GGA-PBEsol gives rock-salt CaTe an a-axis lattice constant of 6.300 Å. In the lab, it shows a = 6.35 Å (NaCl type, 298 K).